Simulation summary

Cs2GeCl3I3 (R3m), +1.5% uniaxial strain along [0001] by PBEsol => mean lateral strain ε_lat -0.220 %